First-principles data

| Formula | Space group | Method | Remark | Result | lab value |
|---|---|---|---|---|---|
| Sn<sub>2</sub>SrTe<sub>3</sub> | P-3m1 | LDA | - | lowest optical-branch frequency at the BZ center (negative for an imaginary mode) 55.63 cm-1 | - |
| Cr2Ir3 | I4/mmm | SevenNet-l3i5 (machine-learned potential) | - | lowest optical-branch frequency at the BZ center (negative for an imaginary mode) 84.80 cm-1 | - |
| Ru<sub>4</sub>OsCrHf<sub>6</sub> | Immm | PET-OMat-S (machine-learned potential) | - | lowest optical-branch frequency at the BZ center (negative for an imaginary mode) 90.49 cm-1 | - |
| HgMgS<sub>2</sub> | C2/c | MACE-MPA-0+D3(BJ) (machine-learned potential) | - | lowest optical-branch frequency at the BZ center (negative for an imaginary mode) 22.78 cm-1 | - |
| GaYSc<sub>3</sub>N<sub>5</sub> | Imm2 | PET-MAD-S 1.6 (machine-learned potential) | - | lowest optical-branch frequency at the BZ center (negative for an imaginary mode) -99.44 cm-1 | - |
| BiYRb<sub>2</sub>S<sub>4</sub> | P2/m | PET-OMAD-S (machine-learned potential) | - | lowest optical-branch frequency at the BZ center (negative for an imaginary mode) 52.50 cm-1 | - |
| Zn<sub>7</sub>CdTe<sub>8</sub> | P3m1 | MACE-MPA-0 (machine-learned potential) | - | lowest optical-branch frequency at the BZ center (negative for an imaginary mode) 18.36 cm-1 | - |
| L12 AuNi<sub>3</sub> | - | PBEsol | - | lowest optical-branch frequency at the BZ center (negative for an imaginary mode) 141.7 cm-1 | - |
| La2CdZnP2O2 | P-4m2 | MACE-MPA-0 (machine-learned potential) | - | lowest optical-branch frequency at the BZ center (negative for an imaginary mode) 57.28 cm-1 | - |
| GaInLa | P6<sub>3</sub>/mmc | PET-OMAD-S (machine-learned potential) | - | lowest optical-branch frequency at the BZ center (negative for an imaginary mode) -62.71 cm-1 | - |
| C<sub>6</sub>H<sub>5</sub>IN<sub>2</sub> | P-1 | PET-MAD-S 1.6+D3(BJ) (machine-learned potential) | - | lowest optical-branch frequency at the BZ center (negative for an imaginary mode) 53.77 cm-1 | - |
| semseyite (Pb<sub>9</sub>Sb<sub>8</sub>S<sub>21</sub>) | - | PBEsol | - | lowest optical-branch frequency at the BZ center (negative for an imaginary mode) 11.27 cm-1 | - |
| Al<sub>4</sub>FeCr<sub>3</sub> | P4/mmm | MACE-MPA-0 (machine-learned potential) | not the ground state | lowest optical-branch frequency at the BZ center (negative for an imaginary mode) 117.3 cm-1 | - |
| RuNbLiGe | F-43m | LDA | - | lowest optical-branch frequency at the BZ center (negative for an imaginary mode) 197.4 cm-1 | - |
| Lu2AsO2 | I4/mmm | PBEsol | - | lowest optical-branch frequency at the BZ center (negative for an imaginary mode) 62.51 cm-1 | - |
| Pd<sub>2</sub>W<sub>3</sub> | I4/mmm | PET-OMAD-S (machine-learned potential) | - | lowest optical-branch frequency at the BZ center (negative for an imaginary mode) 49.33 cm-1 | - |
| AlTiMg<sub>2</sub> | P4/mmm | MACE-MPA-0 (machine-learned potential) | - | lowest optical-branch frequency at the BZ center (negative for an imaginary mode) 186.3 cm-1 | - |
| NiCo<sub>5</sub>Fe<sub>2</sub> | I4/mmm | EAM (force field) | - | lowest optical-branch frequency at the BZ center (negative for an imaginary mode) 107.8 cm-1 | - |
| AlTaNi<sub>2</sub> | P4/mmm | PBEsol | - | lowest optical-branch frequency at the BZ center (negative for an imaginary mode) 142.1 cm-1 | - |
| Gd<sub>4</sub>Rb<sub>3</sub>CsTe<sub>8</sub> | R-3m | PBEsol | - | lowest optical-branch frequency at the BZ center (negative for an imaginary mode) 40.35 cm-1 | - |
| Ni<sub>2</sub>Co<sub>3</sub> | R-3m | MACE-MPA-0 (machine-learned potential) | - | lowest optical-branch frequency at the BZ center (negative for an imaginary mode) 86.97 cm-1 | - |
| TaTl<sub>2</sub>NaSe<sub>4</sub> | I-42m | GAM | - | lowest optical-branch frequency at the BZ center (negative for an imaginary mode) 18.31 cm-1 | - |
| Sn<sub>4</sub>MgN<sub>5</sub> | Immm | PBEsol | - | lowest optical-branch frequency at the BZ center (negative for an imaginary mode) 72.21 cm-1 | - |
| Al<sub>4</sub>Fe | I4/m | PET-OMat-S (machine-learned potential) | - | lowest optical-branch frequency at the BZ center (negative for an imaginary mode) 188.3 cm-1 | - |
| Al<sub>3</sub>PdPt<sub>2</sub>Hf<sub>3</sub> | P-62m | PBEsol | - | lowest optical-branch frequency at the BZ center (negative for an imaginary mode) 104.4 cm-1 | - |
| Fe<sub>3</sub>TiHfSb<sub>2</sub> | R3m | PBEsol | - | lowest optical-branch frequency at the BZ center (negative for an imaginary mode) 140.4 cm-1; energy at which optical absorption first reaches 10 per micrometre 0.941 eV; optical reflectance for 589 nm light 52.24 %; refractive index at 589 nm 4.700; refractive index at 193 nm 1.960; extinction coefficient at 193 nm 2.402 | - |
| Cr<sub>3</sub>V<sub>3</sub>Sb<sub>2</sub> | R32 | SevenNet-l3i5 (machine-learned potential) | - | lowest optical-branch frequency at the BZ center (negative for an imaginary mode) 119.5 cm-1 | - |
| 15R-zinc sulphide | R3m | PBEsol | - | lowest optical-branch frequency at the BZ center (negative for an imaginary mode) 48.18 cm-1; mean electronic dielectric constant ε<sub>∞</sub> 6.067; static refractive index n(0) averaged over directions 2.463; extraordinary minus ordinary refractive index 0.010 | ZnS (phase not stated): electronic permittivity 5.13 (square of refractive index), refractive index 2.35 (visible to near-IR); ZnS (wurtzite, P63mc): size of the birefringence 0.02 |
| Sc2O3 | Pbca | r2SCAN | - | lowest optical-branch frequency at the BZ center (negative for an imaginary mode) 88.36 cm-1; mean electronic dielectric constant ε<sub>∞</sub> 4.489; static refractive index n(0) averaged over directions 2.119 | Sc2O3 (Ia-3): electronic permittivity 4 (from n squared), refractive index 1.91 |
| Al8Ge | I4/mmm | PET-MAD-S 1.6 (machine-learned potential) | - | lowest optical-branch frequency at the BZ center (negative for an imaginary mode) 78.42 cm-1 | - |
| Cr<sub>7</sub>Ge | Pm-3 | PBEsol | - | lowest optical-branch frequency at the BZ center (negative for an imaginary mode) 163.5 cm-1 | - |
| rubidium dibromoiodide (RbIBr<sub>2</sub>) | R-3m | PBEsol+D3 | - | lowest optical-branch frequency at the BZ center (negative for an imaginary mode) 35.85 cm-1 | - |